| compound | case | theory | remark | ΔE_ads, reactive, from the gas phase (exothermic < 0) [eV] |
|---|---|---|---|---|
| SiHMe3 adsorbed on Mo(110), with half a layer of O in threefold hollows (2×1) | coverage 0.89 per nm², reacted: split into SiC3H9 (on O) and H (on Mo), 1 Si-H bond opened | rev-vdW-DF2 | not checked against measurements; other products may be lower | -1.65 |
| O3/Ir(111), clean surface | coverage 0.98 per nm², reacted: split into O2 (on Ir) and O (on Ir), 1 O-O bond opened | r2SCAN+rVV10 | this method missed its lab check; other products may be lower | -5.08 |
| O3 on mono-Cl-terminated Ge(100)-(2×1), both dimer atoms carrying one Cl each | coverage 0.78 per nm², reacted: split into 3 × O (on Ge), 2 O-O bonds opened | rev-vdW-DF2//r2SCAN+rVV10 | not checked against measurements; other products may be lower | -7.98 |
| SiHMe3 adsorbed on Ru(0001), with a quarter layer of O in hcp hollows (2×2) | coverage 0.99 per nm², reacted: split into SiC3H9 (on O) and H (on Ru), 1 Si-H bond opened | vdW-DF2 | not checked against measurements; other products may be lower | -1.32 |
| AlMe2Cl adsorbed on β-Si3N4(0001) with 6.0 Cl and 6.0 NH per nm² | coverage 0.67 per nm², reacted: split into AlCH3Cl2 (with Cl from the surface, unbound) and CH3 (on Si), 1 Al-C bond opened | rev-vdW-DF2//r2SCAN+rVV10 | not checked against measurements; counts from the monomer, though the vapour can be largely dimers; other products may be lower | -1.08 |
| ZrCp(NMe2)3 adsorbed on bare amorphous InGaZnO4 | coverage 0.86 per nm², reacted: split into ZrC9H17N2 (on O and Zn) and C2H6N (on Ga), 1 Zr-N bond opened | ωB97M-V//r2SCAN+rVV10 | not checked against measurements; one small patch, and a learned potential made the glass; other products may be lower | -4.27 |
| XeF2 adsorbate on a bare silicon (100) substrate, p(2×2) buckled-dimer surface | coverage 0.85 per nm², reacted: split into Xe (unbound) and 2 × F (on Si), 2 Xe-F bonds opened | rev-vdW-DF2//r2SCAN+rVV10 | the same calculation in r2SCAN+rVV10 missed its lab check | -7.85 |
| CF2 on hydroxylated monoclinic HfO2(-111) with 2.3 terminal and 2.3 bridging OH per nm² | coverage 0.76 per nm², reacted: split into CHF (with H from the surface, on O) and F (on Hf), 1 C-F bond opened | rev-vdW-DF2//r2SCAN+rVV10 | not checked against measurements; other products may be lower | -2.72 |
| SiBr4 adsorbed on a bare TiSi2 (C54) (001) slab | coverage 0.64 per nm², reacted: split into SiBr2 (on Si and Ti) and 2 × Br (on Ti), 2 Br-Si bonds opened | rev-vdW-DF2 | not checked against measurements; the thin slab distorts; the surface is metastable, as it has a lower form; other products may be lower | -4.27 |
| SiHCl3/NiAl(110), clean surface | coverage 1.08 per nm², reacted: split into SiHCl2 (on Ni) and Cl (on Al and Ni), 1 Si-Cl bond opened | rev-vdW-DF2 | the same calculation in r2SCAN+rVV10 missed its lab check; other products may be lower | -1.30 |
| CF2 on GaN(0001) with the top Ga atoms 75% OH- and 25% H2O-covered | coverage 0.95 per nm², reacted: CHF2 (with H from the surface, on O) | r2SCAN+rVV10 | not checked against measurements; the slab has an unscreened polarization field; the surface is metastable, as it has a lower form; other products may be lower | -3.05 |
| HCOOH on low-cristobalite SiO2(101) with OSiMe3 and OH densities of 2.4 and 2.4 per nm², respectively | coverage 0.61 per nm², reacted: C2H5O2 (with CH3 from the surface, on Si) | ωB97M-V//r2SCAN+rVV10 | not checked against measurements; one of several forms of this termination; other products may be lower | -1.56 |
| XeF2 adsorbed on bare TiN(100) | coverage 0.86 per nm², reacted: split into Xe (on Ti) and 2 × F (on Ti), 2 Xe-F bonds opened | rev-vdW-DF2 | the same calculation in r2SCAN+rVV10 missed its lab check | -7.34 |
| AlMe2Cl adsorbed on bare anatase TiO2(001) | coverage 0.78 per nm², reacted: split into AlCH3Cl (on O and Ti) and CH3 (on Ti), 1 Al-C bond opened | RPBE-D3//r2SCAN+rVV10 | not checked against measurements; the real surface's reconstruction is left out; counts from the monomer, though the vapour can be largely dimers; other products may be lower | -3.39 |
| HCl adsorbed on AlN(0001), F-terminated at θ = 3/4 with respect to top Al | coverage 1.00 per nm², reacted: split into Cl (on Al) and H (on F), 1 Cl-H bond opened | rev-vdW-DF2//r2SCAN+rVV10 | not checked against measurements; the slab has an unscreened polarization field; other products may be lower | -1.07 |
| diethylzinc (DEZ) adsorbed on a bare Pt(111) slab | coverage 0.94 per nm², reacted: split into ZnC2H5 (on Pt) and C2H5 (on Pt), 1 Zn-C bond opened | r2SCAN+rVV10 | this method missed its lab check | -3.33 |